{"formula": "FeCo₆Ni₂", "sg": "Immm", "xc": "MACE-MPA-0 (machine-learned potential)", "remark": "without LO-TO splitting", "maximum zone-center phonon frequency (no LO-TO splitting) [cm-1]": 241}
{"formula": "Bi₆O₈S", "sg": "R3̄", "xc": "SevenNet-l3i5 (machine-learned potential)", "remark": "without LO-TO splitting", "maximum zone-center phonon frequency (no LO-TO splitting) [cm-1]": 554}
{"formula": "WPt4Cu3", "sg": "I4/mmm", "xc": "EAM (force field)", "remark": "without LO-TO splitting", "maximum zone-center phonon frequency (no LO-TO splitting) [cm-1]": 216}
{"formula": "ordered Hg₀.₆Zn₀.₄Te", "sg": "Cm", "xc": "Stillinger-Weber (force field)", "remark": "without LO-TO splitting", "maximum zone-center phonon frequency (no LO-TO splitting) [cm-1]": 263}
{"formula": "C8H5ClN4", "sg": "P-1", "case": "at 4.5 GPa", "xc": "MACE-MPA-0+D3(BJ) (machine-learned potential)", "remark": "without LO-TO splitting", "maximum zone-center phonon frequency (no LO-TO splitting) [cm-1]": 3176}
{"formula": "CaMg₆Lu", "sg": "P6̄m2", "xc": "MACE-MPA-0 (machine-learned potential)", "remark": "without LO-TO splitting", "maximum zone-center phonon frequency (no LO-TO splitting) [cm-1]": 221}
{"formula": "TaW₄MoN₆", "sg": "P3m1", "xc": "PET-MAD-S 1.6 (machine-learned potential)", "remark": "without LO-TO splitting", "maximum zone-center phonon frequency (no LO-TO splitting) [cm-1]": 783}
{"formula": "Ti₂ZrC", "sg": "P6₃/mmc", "xc": "r2SCAN meta-GGA", "remark": "without LO-TO splitting", "maximum zone-center phonon frequency (no LO-TO splitting) [cm-1]": 615}
{"formula": "Ti₄CuNi", "sg": "P4/mmm", "xc": "HISS", "remark": "without LO-TO splitting", "maximum zone-center phonon frequency (no LO-TO splitting) [cm-1]": 329}
{"formula": "Mn₂O₃", "sg": "R3̄", "xc": "r2SCAN meta-GGA", "remark": "without LO-TO splitting", "maximum zone-center phonon frequency (no LO-TO splitting) [cm-1]": 596}
{"formula": "ZrTa₃C₃Si", "sg": "R3m", "xc": "MACE-MPA-0 (machine-learned potential)", "remark": "without LO-TO splitting", "maximum zone-center phonon frequency (no LO-TO splitting) [cm-1]": 615}
{"formula": "CSe₂", "sg": "Pa3̄", "case": "at 1.5 GPa", "xc": "r2SCAN+rVV10", "remark": "without LO-TO splitting", "maximum zone-center phonon frequency (no LO-TO splitting) [cm-1]": 1313}